DFT results

Formula	Space group	Case	Method	Result
CuC₅O₂N₂H₃Br	Pmc2₁	double counting: fixed, kelvin: 600, wavelength: 633	r²SCAN+DMFT at 600 K with no U on the anions and a fixed double counting, paramagnetic, from the conductivity under 0.5 eV	DMFT plasma frequency from the optical conductivity below 0.5 eV 1.63 eV
GaRu₄Ge₃	P4/mmm	-	r²SCAN+rVV10	shear modulus 73 GPa; Young's modulus 198 GPa
AlBe₂Ta₃C	Fd3̄m	-	r2SCAN meta-GGA	bulk elastic modulus 203 GPa
Mg12S23	P3	-	HSE06 hybrid DFT	density ρ 2.55 g/cm³; energy relative to the most stable decomposition products 46 meV/atom
ordered CdSe₀.₇₅S₀.₂₅	Pmn2₁	-	HSEsol	formation energy -0.73 eV/atom
CaSr₃B₈O₁₆	P2	-	G0W0@r²SCAN (with r²SCAN's spin-orbit coupling added)	minimum vertical band gap from one-shot GW with spin-orbit coupling 8.40 eV; calculated direct QP gap minus fundamental QP gap (G_0W_0, SOC included) 0.17 eV
Sc₃Te₂Se(011̄2) surface	R3̄m	-	r2SCAN meta-GGA	work function φ 3.41 eV
ordered ZnGa₀.₅Al₀.₅	P4/mmm	-	r2SCAN meta-GGA	total magnetic moment per atom 0.00 μ_B/atom